Computed values

formula  space group  theory  D_calc [g/cm3]  formation energy ΔEcp relative to the most competing phases [meV per atom]  cohesion energy [eV atom⁻¹]  total DOS at the Fermi energy [per eV per atom]
monoclinic CrTi2Te4  C2/m, #12  r2SCAN+rVV10  6.29  -8  4.12  0.25